Calculated properties

optB88-vdW on rev-vdW-DF2 geometries run on clean NiAl(110), ordered monolayer of the phosphonic acid C18H39O3P (R-PO(OH)2 → RPO3H* + ½ H2, R = octadecyl), surface density 4.33 molecules per nm², 1 in each cell (remark: this kind of calculation missed its lab check; such changes were mostly too negative; noisy by about 0.05 eV) finished: change in work function after coating (Δφ) = -1.92 eV